At the DFT-r2SCAN level, Ca3Pd4In7 (space group C2/m) shows an energy of formation of -0.65 eV/atom.

According to r2SCAN+rVV10 shifted to the HSE06 gap, PbHg$_2$S$_2$I$_2$ (space group P4/mbm, no. 127) has a refractive index at long wavelengths of 2.68, an electronic permittivity of 7.16, a refractive index at 589 nm of 2.94, a birefringence at long wavelengths of 0.082, a birefringence at 589 nm of 0.082 and an onset of direct absorption at 1 per μm of 2.76 eV.

At the DFT-r2SCAN level, Sc$_3$Zr$_2$Al (space group Cmmm, no. 65) shows a mean Bader basin volume (Sc) of 15.1 Å³, a mean Bader basin volume (Zr) of 28.3 Å³ and a mean Bader basin volume (Al) of 32.3 Å³.

At the r2SCAN+U level, NaLiMnCl4 (space group Imma) shows a net moment of 0.00 μB/atom.